HSE06 gives the (11-20) face of titanium tungsten molybdenum carbide (Ti2WMoC4) (R3m) (slab thickness = 6.1 Å) a calculated energy gap of 0.00 eV.

HSE06 predicts that the (100) surface of Cd2HgS2Se (Cmc21) (6.3 Å film) has an average nearest-neighbor distance of 2.502 angstrom, a film thickness t from the outermost nuclear positions of 4.514 angstrom and a minimum interatomic distance of 2.458 angstrom.

HSE06 gives substitutional hafnium on the scandium site in Mg-Sc-Co compound MgSc2Co (P4/mmm) (1 out of 16) a net magnetic moment of the simulation cell (spin only) of 9.16 Bohr magnetons and a largest single-site spin moment (m_max) of 1.722 Bohr magnetons.

PBEsol gives La3CuSiS7 (P6_3) an enthalpy of formation of -1.71 eV atom⁻¹.

PET-OMat-S (machine-learned potential) gives Pt12Si3Ge (P-42m) an enthalpy of formation of -0.43 eV atom⁻¹.

As measured, undoped CaTiO3 (Pnma) has a band gap of 3.62 eV. r2SCAN gives substitutional silver on the titanium site in orthorhombic calcium titanium trioxide (Pnma) (1 out of 8) (remark: doubtful) a calculated largest energy gap near the Fermi level of 1.259 eV.

LDA predicts that a two-dimensional crystal of titanium molybdenum selenide (TiMoSe4) (Cm) (4L) has a density of states within about 0.2 eV of the Fermi energy of 0.628 states/eV per atom.

HSE06 predicts that the (110) face of indium tin telluride (InSn2Te4) (I-42d) (slab thickness = 11.1 Å) (remark: doubtful) has a work function of 4.60 eV.

r2SCAN gives N substituting for O (2-fold site) in Bi2WO6 (P42/mnm) (1 in 24) a lattice parameter a of 5.012 angstrom, a unit-cell edge length c of 10.38 angstrom, a mean distance between the dopant and the closest atom of 1.833 angstrom and a relative change in volume per atom of -0.638 %.

r2SCAN gives the (100) face of Sr2MnO3Cl (P4/nmm) (slab thickness = 7.7 Å) an average nearest-neighbor distance of 2.227 angstrom, a film thickness t from the outermost nuclear positions of 6.391 angstrom and a minimum interatomic distance of 1.791 angstrom.

r2SCAN predicts that Ta3Mo3C5N (P2) has a mean atomic volume of 10.8 Å³ per atom.

r2SCAN gives substitutional palladium on the platinum site in barium platinum tin germanide (BaPtSnGe2) (I4mm) (1 out of 5) a density of states within about 0.4 eV of the Fermi energy of 0.349 states/eV per atom.